{"formula": "As2SSe2", "sg": "C2/m", "case": "under an applied pressure of 2 GPa", "xc": "LDA+SOC", "mh* (harmonic average over directions) [m₀]": 0.376}
{"formula": "PbAs2O6", "sg": "P-31m", "case": "in the PbV2O6 lattice", "xc": "DFT-PBEsol", "mh* (harmonic average over directions) [m₀]": 0.635}
{"formula": "C18H16Cl2N4O2Se2", "sg": "P-1", "xc": "r2SCAN+rVV10", "mh* (harmonic average over directions) [m₀]": 4.288}
{"formula": "C4H5IN2O", "sg": "P-1", "case": "-4.5% (010) biaxial strain", "xc": "N12", "mh* (harmonic average over directions) [m₀]": 2.877}
{"formula": "Al4SnGeTe2", "sg": "I-4", "case": "-1.2% uniaxial strain along [110]", "xc": "DFT-PBEsol", "mh* (harmonic average over directions) [m₀]": 0.184, "strain energy [meV atom⁻¹]": 0.957, "σ_uniaxial (tensile > 0) [GPa]": -0.877}
{"formula": "YLa3O6", "sg": "R-3", "xc": "vdW-DF", "remark": "doubtful", "mh* (harmonic average over directions) [m₀]": 2.012}
{"formula": "RbKSe5", "sg": "Cm", "xc": "DFT-r2SCAN", "mh* (harmonic average over directions) [m₀]": 0.504}
{"formula": "Ca2ZrSnS6", "sg": "P2_1/c", "case": "+1.6% (001) biaxial strain", "xc": "DFT-PBEsol", "mh* (harmonic average over directions) [m₀]": 0.529, "strain energy [meV atom⁻¹]": 4.354, "mean biaxial stress (tension positive) [GPa]": 2.049}
{"formula": "K3Rb3H4Cl2", "sg": "C2", "xc": "DFT-PBEsol", "remark": "doubtful", "mh* (harmonic average over directions) [m₀]": 2.343}
{"formula": "CaSnAs2O8", "sg": "C2/m", "xc": "DFT-r2SCAN", "remark": "doubtful", "mh* (harmonic average over directions) [m₀]": 2.124}
{"formula": "FeSn2C6P6", "sg": "P-31m", "xc": "DFT (LDA)", "remark": "doubtful: the gap is so narrow that the bands may be inverted", "mh* (harmonic average over directions) [m₀]": 0.359}
{"formula": "LaLuAl2O6", "sg": "P4/mmm", "xc": "DFT-PBEsol", "remark": "doubtful", "mh* (harmonic average over directions) [m₀]": 0.843}
{"formula": "TiSnPt2S8", "sg": "C2/m", "case": "-0.8% uniaxial deformation along [001]", "xc": "DFT-r2SCAN", "mh* (harmonic average over directions) [m₀]": 0.789, "strain energy [meV atom⁻¹]": 0.383, "σ_uniaxial (tensile > 0) [GPa]": -0.635}
{"formula": "Pb6SiS8", "sg": "F-43m", "xc": "SG4", "mh* (harmonic average over directions) [m₀]": 1.592}
{"formula": "MgBeSe2", "sg": "I-42d", "xc": "DFT (LDA)", "mh* (harmonic average over directions) [m₀]": 0.503}
{"formula": "YAgSe2", "sg": "C2/m", "case": "-3% biaxial strain in the (100) plane", "xc": "DFT-PBEsol", "mh* (harmonic average over directions) [m₀]": 0.308, "strain energy [meV atom⁻¹]": 13.82, "mean biaxial stress (tension positive) [GPa]": -2.950}
{"formula": "Y2ScAlO6", "sg": "R-3", "xc": "DFT (LDA)", "mh* (harmonic average over directions) [m₀]": 0.957}
{"formula": "KBe4As3", "sg": "P4/mmm", "xc": "DFT-r2SCAN", "mh* (harmonic average over directions) [m₀]": 0.285}
{"formula": "double perovskite Sr2AlNbO6", "case": "+3% (001) biaxial strain, out-of-plane dimension fixed", "xc": "LAK", "remark": "doubtful", "mh* (harmonic average over directions) [m₀]": 1.242}
{"formula": "La2SiO5", "sg": "C2/c", "case": "-3% (001) biaxial strain", "xc": "DFT-r2SCAN", "remark": "doubtful", "mh* (harmonic average over directions) [m₀]": 2.886}
{"formula": "C2H6Cd", "sg": "P2_1/c", "case": "under an applied pressure of 2 GPa", "xc": "rVV10", "remark": "doubtful", "mh* (harmonic average over directions) [m₀]": 1.696}
{"formula": "Pb2Mg2SSe3", "sg": "P4mm", "case": "under an applied pressure of 3 GPa", "xc": "WC", "mh* (harmonic average over directions) [m₀]": 0.364}
{"formula": "Ne", "sg": "Im-3m", "xc": "rVV10", "remark": "doubtful: two programs disagree under rVV10", "mh* (harmonic average over directions) [m₀]": 5.479}
{"formula": "Lu4Sn3GeO14", "sg": "R-3m", "xc": "DFT-r2SCAN", "mh* (harmonic average over directions) [m₀]": 1.138}